| crystal | symmetry | functional | E_g^dir − E_g (DD-r2SCANH) [eV] |
|---|---|---|---|
| AlAs₄CuSi₂ | I-42m | DD-r2SCANH with spin-orbit coupling | 0.21 |
| GaHg₂ITe₃ | Cm | DD-r2SCANH with spin-orbit coupling | 0.00 |
| BaMgTaN3 | Cmcm | DD-r2SCANH with spin-orbit coupling | 0.19 |
| chalcopyrite BCuS₂ | - | DD-r2SCANH with spin-orbit coupling | 0.00 |
| FO₅RbTaV | Cc | DD-r2SCANH with spin-orbit coupling | 0.20 |
| BaCl₆Cs₂Pb | P2₁/c | DD-r2SCANH with spin-orbit coupling | 0.04 |
| Cs2HgSiTe4 | C2 | DD-r2SCANH with spin-orbit coupling | 0.27 |
| AlCsS₂ | C2/c | DD-r2SCANH with spin-orbit coupling | 0.00 |
| Li₂N₄ThW | Pc | DD-r2SCANH with spin-orbit coupling | 0.12 |
| BaO₇PbV₂ | Cc | DD-r2SCANH with spin-orbit coupling | 0.00 |
| MgZn7Pd2O10 | P-4m2 | DD-r2SCANH with spin-orbit coupling | 0.61 |
| B₃NaSe₅ | Pna2₁ | DD-r2SCANH with spin-orbit coupling | 0.07 |
| Mg₂OS | Pmmn | DD-r2SCANH | 0.01 |
| LiScO2 | I41/amd | DD-r2SCANH | 0.02 |
| InPS₄ | I-4 | DD-r2SCANH with spin-orbit coupling | 0.12 |
| LaO₆Y₃ | Ia-3 | DD-r2SCANH with spin-orbit coupling | 0.07 |
| RbSeTl | R3m | DD-r2SCANH with spin-orbit coupling | 0.19 |
| anticotunnite lithia | - | DD-r2SCANH | 0.00 |
| rock-salt RbH | Fm-3m | DD-r2SCANH with spin-orbit coupling | 0.00 |
| BrClGe | R3m | DD-r2SCANH with spin-orbit coupling | 0.21 |
| GaRhSe3 | R3m | DD-r2SCANH with spin-orbit coupling | 0.36 |
| BaO₃Sb | R-3 | DD-r2SCANH with spin-orbit coupling | 1.16 |
| hexagonal perovskite Ba₅Nb₄O₁₅ | - | DD-r2SCANH with spin-orbit coupling | 0.02 |
| chalcopyrite copper indium sulfide | - | DD-r2SCANH with spin-orbit coupling | 0.00 |